Q: What does optB88-vdW give for strontium copper germanide (SrCuGe) [No. 109]?
A: The density of states within about 0.2 eV of the Fermi level is 0.478 states/eV per atom.

Q: What does PBEsol give for the (100) surface of intermetallic GaBi2 [No. 139] (9.3 Å thick layer)?
A: The density of states within about 0.2 eV of the Fermi level is 0.539 states/eV per atom.